First-principles data

- Ge at the Σ13 symmetric tilt grain boundary of hcp Ru with boundary plane (31-40) and tilt axis [0001], solute on the Ru site 0.7 Å away from the interface plane, boundary area of 0.83 nm² per solute atom: r²SCAN (remark: this method missed its lab check) solute segregation energy, referenced to a substitutional site in bulk Ru (negative values favour segregation) -0.67 eV